First-principles data

formula	space group	system	functional	remark	result
monoclinic HfO₂	P2₁/c, monoclinic	hydrogen–niobium defect pair (Hᵢ–Nb_Hf), charge +1, spin 1/2, about C1 symmetry, nucleus: Hf with 7 O at 2.04 to 2.24 Å, 3.52 Å from the atom with the most spin	PBEsol on HSE06 geometries	-	∫(ρ↑ − ρ↓) dV over the atom's Voronoi cell 0.005 electrons
4H-SiC	P63mc	B on C's site next to interstitial F, 4H polytype, charge -1, spin 1/2, on the quasi-cubic site of C, about Cs symmetry, nucleus: Si with 1 F at 1.88 Å, 3 C at 1.88 to 1.94 Å and 1 B at 2.03 Å, 2.03 Å from the atom with the most spin, mean of 2 alike	HSE06	this charge is never the stable one	∫(ρ↑ − ρ↓) dV over the atom's Voronoi cell 0.061 electrons; s-orbital spin population in the atom's PAW sphere 0.007 electrons; PAW-sphere p spin population of the atom 0.034 electrons; Nd↑ − Nd↓ in the atom's PAW sphere 0.006 electrons